Antimony replacing tellurium in NaAuTe (P6_3/mmc) (substituted fraction x = 1/8) was studied in MACE-MPA-0 (machine-learned potential), where its substitution energy equals 0.60 eV. Within LDA, zinc replacing copper (site 2 of 3) in RuCu3Al8 (C222) (substituted fraction x = 1/9) is found to have a substitution energy of 0.53 eV. Within PBE, hafnium replacing zirconium in AlB2-type ZrB2 (substituted fraction x = 1/8) is found to have a substitution energy of 0.04 eV. Antimony replacing selenium (site 1 of 2) in Al4TeSe2S (P3m1) (substituted fraction x = 1/8) was studied in PBE+D3(BJ), where its substitution energy equals 2.53 eV. Within LDA, As substituting for S (site 3 of 3) in Sn2S3Se (P3m1) (1 in 12) (remark: doubtful: it includes the strain energy of another functional's geometry) is found to have a substitution energy of 1.78 eV. Within PBE, Sb substituting for Ge in wurtzite SiGe (P63mc) (1 in 18) is found to have a substitution energy of 1.00 eV. Within rev-vdW-DF2, phosphorus replacing selenium (site 1 of 3) in SnPtSSe3 (P3m1) (substituted fraction x = 1/12) (remark: doubtful: it includes the strain energy of another functional's geometry) is found to have a substitution energy of 0.54 eV. Germanium replacing silicon in Si2N2O (Cmc2_1) (substituted fraction x = 1/12) was studied in r²SCAN (remark: doubtful), where its substitution energy equals 3.03 eV. Within PET-OMAD-S (machine-learned potential), gallium replacing indium in L21 LuAu2In (substituted fraction x = 1/8) is found to have a substitution energy of 0.17 eV. Phosphorus replacing sulfur in a sheet of ordered Ta2Se0.5S0.5 (substituted fraction x = 1/4) was studied in PET-OMat-S (machine-learned potential), where its substitution energy equals 0.34 eV. Bismuth replacing molybdenum (next to 6 Se) in ordered MoS0.5Se1.5 (P3m1) (substituted fraction x = 1/8) was studied in PET-OMat-S+D3(BJ) (machine-learned potential), where its substitution energy equals 4.97 eV. Within PBEsol, antimony replacing tin in CdTi2SnO6 (R3) (substituted fraction x = 1/4) is found to have a substitution energy of 1.37 eV.